With DFT-HSE06, we obtain for Rh on Al's site in YAl3N4 in Cm (an ordered alloy, on the 2a site with 4 N neighbours at a mean 1.95 Å) a shortest Rh–N bond length, q = -1 of 2.12 Å, an off-center displacement of Rh (charge state -1) of 0.10 Å, a shortest Rh–N bond length, q = -2 of 2.13 Å and an off-center displacement of Rh (charge state -2) of 0.09 Å.